Calculated properties

| Crystal | Symmetry | Functional | Result | measured |
|---|---|---|---|---|
| cubic SrPdSi | P2_13, No. 198 | DFT-r2SCAN | field gradient Vzz (Sr) -1.50 ×10²¹ V/m²; field gradient's asymmetry (Sr) 0.00; quadrupole coupling size (Sr) 11.1 MHz; highest NQR line (Sr) 1.85 MHz; field gradient Vzz (Si) 3.11 ×10²¹ V/m²; field gradient's asymmetry (Si) 0.00 | - |
| ReP3 | Pnma | DFT-r2SCAN | shear modulus 139 GPa; Young's modulus 333 GPa; Poisson ratio 0.20; density 7.47 g/cm³; hydrostatic bulk modulus 178 GPa; universal anisotropy index 0.37 | ReP3 (phase not stated): density 7.3 g/cm³ (pycnometer) |
| SrTe3 | P-421m | r2SCAN with spin–orbit coupling | valence spin splitting 15 meV; valence spin splitting coefficient α 0.17 eV Å; conduction spin splitting 45 meV | - |
| CaCu4Ag8 | I4/mmm | DFT-r2SCAN | states at the Fermi level 0.29 per eV per atom | - |
| tetragonal Zr2Ta2Rh | I4/mmm, No. 139 | DFT-r2SCAN | volume 18.7 Å³/atom | - |
| tetragonal ordered TaW0.2Mo0.8 | P4/mmm, No. 123 | DFT-r2SCAN | unscreened plasma energy of free electrons 7.66 eV; least unscreened plasma energy over polarisations 7.23 eV; lowest plasmon 14.94 eV; plasmonic quality −ε1/ε2 at 633 nm 0.19; sunlight absorbed by an opaque piece 34 %; daylight through a 10 nm film 27 % | - |
| Pt2Cu5Zn | Pbam | DFT-r2SCAN | reflectance (450 nm) 59 %; reflectance (550 nm) 63 %; reflectance (633 nm) 68 %; reflectance (650 nm) 69 % | - |
| Ca8PtIn2 | C2/m | DFT-r2SCAN | permittivity at 633 nm (ε1) -5.9; permittivity at 633 nm (ε2) 12 | - |
| cubic Zr3GeTe3 | I4_132, No. 214 | r2SCAN+rVV10 | quadrupole coupling size (Ge) 1.51 MHz; highest NQR line (Ge) 0.251 MHz; field gradient Vzz (Te) 7.64 ×10²¹ V/m²; field gradient's asymmetry (Te) 0.01 | - |
| monoclinic lithium ruthenate | C2/c, No. 15 | DFT-r2SCAN | electron density of states mass 3.5 m_e; effective density of conduction states at 300 K 1.6e+20 per cm³; distance to the next conduction band of its spin 0.15 eV; hole mass 1.2 m_e; hole density of states mass 1.8 m_e; effective density of valence states at 300 K 6e+19 per cm³ | - |
| tetragonal Ca2CuAu3Ge4 | P-4m2, No. 115 | DFT-r2SCAN | reflectance (450 nm) 40 %; reflectance (550 nm) 43 %; reflectance (633 nm) 57 %; reflectance (650 nm) 59 % | - |
| orthorhombic ScTi | Pmmn, No. 59 | DFT-r2SCAN | nearest neighbours (Ti–Ti) 2.84 Å; nearest neighbours (Sc–Sc) 3.07 Å; nearest neighbours (Sc–Ti) 3.07 Å | - |
| rhombohedral Y3ZrAl8 | R3m, No. 160 | DFT-r2SCAN | unscreened plasma energy of free electrons 2.84 eV; least unscreened plasma energy over polarisations 2.37 eV; lowest plasmon 15.02 eV; sunlight absorbed by an opaque piece 42 %; daylight through a 10 nm film 15 %; width of hyperbolic range 0.00 eV | - |
| triclinic C22H40N10O8 | P-1, No. 2 | r2SCAN+rVV10 | energy above hull 104 meV/atom; cohesive energy 4.55 eV/atom; density 1.40 g/cm³ | - |
| LiAgV2O4F4 | P2/c | DFT-r2SCAN | field gradient Vzz (V) -2.40 ×10²¹ V/m²; field gradient's asymmetry (V) 0.71; quadrupole coupling size (V) 3.02 MHz; highest NQR line (V) 0.612 MHz | - |
| trigonal ordered Hf0.75Ti0.25Zn2 | P3m1, No. 156 | DFT-r2SCAN | net moment 0.00 μB/atom | - |